Computed values

Formula	Symmetry	System	Functional	Remark	Result	experiment
Pb2HfTiO6	Fm-3m, no. 225	-	DFT-PBEsol	-	hole effective mass (harmonic mean over directions) 0.436 mₑ	-
NaSbTe2	R-3m	-	DFT-PBEsol	doubtful	hole effective mass (harmonic mean over directions) 0.468 mₑ	-
Li7TaO6	R3, no. 146	(0001) in-plane biaxial strain of +1%	DFT-PBE	-	hole effective mass (harmonic mean over directions) 1.180 mₑ; energy difference ΔE with respect to the unstrained lattice 1.006 meV/atom; average in-plane stress (tensile positive) 1.662 GPa	-
BiSbTe3	-	freestanding sheet	DFT-PBE	-	hole effective mass (harmonic mean over directions) 0.521 mₑ	-
Al3PAs2	P3m1, no. 156	-	PBE+D3(BJ)	-	hole effective mass (harmonic mean over directions) 0.278 mₑ; G_VRH 42.40 GPa; isotropic Young's modulus in the Voigt–Reuss–Hill (VRH) scheme 107.7 GPa; elastic stiffness constant C11 143.2 GPa; elastic stiffness constant C12 50.06 GPa	-
Al2TeSe	R3m, no. 160	-	PBE+D3(BJ)	-	hole effective mass (harmonic mean over directions) 0.330 mₑ; G_VRH 17.17 GPa; isotropic Young's modulus in the Voigt–Reuss–Hill (VRH) scheme 42.81 GPa; elastic stiffness constant C11 80.79 GPa; elastic stiffness constant C12 20.88 GPa	-
K2TaNbO6	P4mm, no. 99	(001) in-plane biaxial strain of +1.6%	DFT-PBE	doubtful	hole effective mass (harmonic mean over directions) 1.579 mₑ	-
InP	R-3m, no. 166	-	DFT (LDA)	doubtful: the gap is so narrow that the bands may be inverted	hole effective mass (harmonic mean over directions) 0.064 mₑ	InP (F-43m): hole mass 0.64 m_e (weighted average)
PbSnSSe	R3m, no. 160	-	WC	-	hole effective mass (harmonic mean over directions) 0.501 mₑ	-
In3AlO6	R3	-	DFT-PBE	doubtful	hole effective mass (harmonic mean over directions) 2.643 mₑ	-
Cu3VSe2S2	Cmm2, no. 35	(010) in-plane biaxial strain of +2.4%	DFT-r2SCAN	-	hole effective mass (harmonic mean over directions) 0.682 mₑ; energy difference ΔE with respect to the unstrained lattice 5.660 meV/atom; average in-plane stress (tensile positive) 1.906 GPa	-
TiO2-II	Pbcn, no. 60	-	optB88-vdW	-	hole effective mass (harmonic mean over directions) 1.143 mₑ	TiO2 (anatase, I41/amd): hole mass 0.8 m_e (298 K)